First-principles data

Si(100)-(2×1), with one OH and one H on each dimer, and every OH on the same side of the row, removal of one surface atom as SiH(g), 1.18 nm² cell by rev-vdW-DF2//r²SCAN+rVV10 (remark: not checked against measurements; an upper bound) → minimum removal energy over the sites sampled, any ligands coming from the surface 6.42 eV
Rh(CH$_{3}$)(CO)$_{2}$(ads) → Rh(CO)$_{2}$(ads) + CH$_{3}$(ads) on Rh(211) by harmonic transition-state theory on rev-vdW-DF2 (remark: this method missed its lab check on barriers) → log10 of the forward rate constant in s⁻¹ at 200 °C 12.6, log10 of the forward rate constant in s⁻¹ at 300 °C 12.7, log10 of the forward rate constant in s⁻¹ at 400 °C 12.7, log10 of the backward rate constant in site⁻¹ s⁻¹ at 300 °C and unit coverages 10.1
the gas-phase ion-pair formation e⁻ + RuI(CO)2 → Ru(CO)2⁺ + I⁻ + e⁻ by r²SCAN-D4//ωB97X-D3(BJ) (remark: not checked against measurements) → reaction threshold energy from thermochemistry at 0 K 7.54 eV
polar o-HfO$_{2}$ with 12.5% of the cations replaced by Al, placed by filling adjacent cation planes normal to its b axis in turn, and 3.12% of the O sites vacant for compensation, stress-free, Hf28Al4O62 cell by r²SCAN+rVV10 → Z*(Al), mean 3.29 e, Z*(Hf), mean 5.11 e, Z*(O), mean -2.52 e
gas-phase DEA reaction TeF$_{5}$ + e⁻ → TeF$_{4}$ + F⁻ by r²SCAN-D4//ωB97X-D3(BJ) (remark: not checked against measurements) → reaction threshold energy from thermochemistry at 0 K -1.32 eV
post-reactive complex for Al(CH$_{3}$)$_{3}$ + Si(OH)(OSiH$_{3}$)$_{3}$ → Al(CH$_{3}$)$_{2}$(OH) + Si(CH$_{3}$)(OSiH$_{3}$)$_{3}$ (gas phase), singlet; second reactant: a molecular model of a lone silanol; surface modeled: silica by ωB97X-D3(BJ) → Al-C bond length (bond that breaks during the reaction) 3.48 Å, Al-C Mayer bond order (bond broken by the reaction) 0.03, Si-O bond length (bond that breaks during the reaction) 4.03 Å, Si-O Mayer bond order (bond broken by the reaction) 0.00, aluminum–oxygen distance for the bond that the reaction forms 1.82 Å, MBO of the Al–O bond that forms in the reaction 0.74
amorphous phase of In-Ga-Zn-O with 1:1:2 cation stoichiometry, In atom (bonded to 5 O and 1 H; to 5 O without the defect; 1.95 Å from the defect) at an O vacancy holding one H (charge +1; as H on metal; the missing O was bonded to 1 In and 2 Zn; nearest metals Zn at 1.8 Å, In at 2.0 Å, Zn at 2.8 Å, Zn at 2.9 Å and Zn at 3.0 Å) by LAK on r²SCAN geometries (remark: such values missed their lab check, which had only other elements; a learned potential made the glass) → C_Q (e²qQ/h) of ¹¹⁵In 251 MHz
O$_{2}$ on acac-precovered Ru(0001) (1.9 acac/nm²), 1.59 nm² cell, acac: acetylacetonate by rev-vdW-DF2 (remark: an adsorbed state may be short-lived) → minimum bond length from adsorbed-species oxygen to surface ruthenium 1.99 Å, d(O–O) in the adsorbate 1.50 Å